{"formula": "tetragonal ordered MgSe0.5Te0.5", "sg": "P4/mmm", "xc": "WC", "remark": "doubtful", "hole effective mass (harmonic mean over directions) [m₀]": 0.314}
{"formula": "Sc2InGaS6", "sg": "Pm", "xc": "optB88-vdW", "hole effective mass (harmonic mean over directions) [m₀]": 0.749, "modulus of rigidity (Hill average) [GPa]": 12.35, "VRH Young's modulus [GPa]": 32.40, "highest Γ-point phonon frequency of the simulation cell [cm^-1]": 377.6, "Poisson's ratio from the Hill-averaged bulk and shear moduli": 0.312}
{"formula": "monoclinic CdSnPAs", "sg": "Cc", "xc": "r²SCAN", "hole effective mass (harmonic mean over directions) [m₀]": 0.081, "highest Γ-point phonon frequency of the simulation cell [cm^-1]": 329.2}
{"formula": "Cd2MgZn3Te6", "sg": "P1", "xc": "TASK", "hole effective mass (harmonic mean over directions) [m₀]": 0.307}